{"formula": "cubic Y2O3", "sg": "Ia-3", "case": "Hf on Y's site, charge 0, spin 1/2, on the Y site with 6 O at a mean 2.28 Å, about C1 symmetry, nucleus: Y with 6 O at 2.23 to 2.43 Å, with the most spin", "xc": "HSE", "remark": "hardly checked against measurements for such a metal; the orbital term is left out, and may be large; the isotropic part lacks core polarization", "smallest-magnitude principal value of the ⁸⁹Y hyperfine tensor [MHz]": -32.0, "intermediate-magnitude principal value of the ⁸⁹Y hyperfine tensor [MHz]": -33.4, "largest-magnitude principal component of A(⁸⁹Y) [MHz]": -43.2}